Computed values

According to DFT (r2SCAN), BaIr₄Bi₁₂ (space group Im3̄, cubic) has an average volume per atom of 28.0 Å³/atom.